DFT results

Compound & Space group & System & Theory & Result \\
\hline
Mg2 Se1 Te1 & No. 26 & - & PBEsol & mean lattice thermal conductivity at 300 K 6.597 W/(m K); mean lattice thermal conductivity at 300 K with a single isotope of each element 6.838 W/(m K) \\
Al2 Ga1 V3 Zn6 & No. 12 & external pressure of 8 GPa & r2SCAN & lowest optical phonon at the zone centre (negative if imaginary) 131.9 cm⁻¹ \\